Calculated properties

[HSE06-D3(BJ)//r2SCAN+rVV10 with a CCSD(T) cluster correction] dried amorphous SiO2, with strained, exposed Si and 1.4 free OH per nm², reaction O-H* + Si2Cl6 → O-Si(SiCl3)Cl2* + HCl (first ligand exchange; SiCl3 = trichlorosilyl), 1.45 nm² supercell (remark: not checked against measurements; may bind too strongly, as part of the slab is held; one patch of a glass that a learned potential made): reactant adsorption energy (negative if bound) = -0.93 eV